With r2SCAN, we obtain for BiAl(BO3)2 (space group C2) (remark: without LO-TO splitting) a maximum zone-center phonon frequency (no LO-TO splitting) of 1449 cm-1.